Within r2SCAN+rVV10, tetragonal Bi<sub>2</sub>OSr<sub>4</sub> (space group I4mm, tetragonal) is found to have a density-of-states mass of the electrons of 0.30 mₑ, a density-of-states mass of the holes of 0.85 mₑ, an electrons' least distance to the next band, among the states near their edge of 0.25 eV, an electron mass in the lightest direction of 0.19 mₑ, an electron mass in the heaviest direction of 0.91 mₑ and a distance from the electrons' edge to the other spin's of 0.00 eV.
Within r2SCAN+rVV10 with independent particles and HSE06's gap, at 589 nm, monoclinic In<sub>2</sub>MnNiO<sub>6</sub> (space group P2<sub>1</sub>/c, monoclinic) is found to have a birefringence at 589 nm, if that lies below the direct gap of 0.045 and a refractive index at 589 nm, if that lies below the direct gap of 2.54.
Within HSE06, α-AgS<sub>2</sub>Sb (space group C2/c, monoclinic) is found to have a complexity factor of the holes in HSE06 of 3.1, a hole mass in HSE06, in the lightest direction of 0.93 mₑ, a hole mass in HSE06, in the heaviest direction of 1.83 mₑ, a least vertical distance from the holes' band to the next, near its edge, in HSE06 of 0.13 eV, an assured complexity factor of the holes in HSE06 of 2.4 and an assured density-of-states mass of the holes in HSE06 of 1.60 mₑ.
Sr2NiMoO6 (space group I4/m) was studied in Boltzmann equation in the hybrid HSE06 (remark: without scattering by spins), where its ratio of the lattice thermal conductivity in HSE06 at 300 K in the best direction to that in the worst equals 1.12, its lattice thermal conductivity in HSE06 at 300 K in the worst direction equals 2.27 W/(m K) and its mean lattice thermal conductivity at 300 K by the Boltzmann equation in HSE06 equals 2.36 W/(m K).